With PBEsol on r2SCAN+rVV10 geometries, we obtain for a free-standing (110) film of 4 cation layers cut from rutile (P42/mnm) TiO2 (2×1 cell, with 1 H2O taken up on each face per 38 Å² cell) (remark: not checked against measurements; these methods wrongly put other TiO2 phases below rutile) a formation energy from bulk rutile (P42/mnm) and free H2O molecules at 0 K of 52.3 meV per cation.